Simulation summary

crystal; space group; system; theory; remark; electron effective mass m* [m_e]
Y3NbO7; Cmcm, orthorhombic; +1.6% biaxial strain parallel to (001); HSE06; doubtful; 1.35
HfSn3O8; P2, monoclinic; -; mBJ; -; 0.37